Within DFT-PBEsol, ordered In0.75Ga0.25N [Cm, No. 8] (+1.2% equibiaxial strain in (100)) is found to have an a of 12.62 angstrom, a b lattice parameter of 3.484 angstrom, a lattice parameter c of 6.052 angstrom, a D_calc of 6.673 g cm⁻³, an average nearest-neighbour interatomic distance of 2.058 angstrom and a minimum first-shell distance around Ga of 1.970 angstrom.
MoFeB [Fmmm, No. 69] was studied in DFT-r2SCAN (remark: doubtful: it includes the strain energy of another functional's geometry), where its enthalpy of formation equals -0.14 eV per atom.